| Formula | Symmetry | Case | Theory | ΔE_f [eV] |
|---|---|---|---|---|
| SnGe2SiO8 | C2/m | neutral Si-on-Ge antisite, 36-atom cell, from the pure elements | SevenNet-l3i5 (machine-learned potential) | -2.57 |
| GeSi3 | P1, triclinic | neutral hydrogen at an interstitial site, 24-atom cell, Si-rich | PBEsol | 1.38 |